| Compound | Symmetry | Functional | Imaginary part of the interband dielectric function at 3 eV | Imaginary part of the interband dielectric function at 5 eV |
|---|---|---|---|---|
| YNi12B6 | No. 166 | DFT-r2SCAN | 9.7 | 8.7 |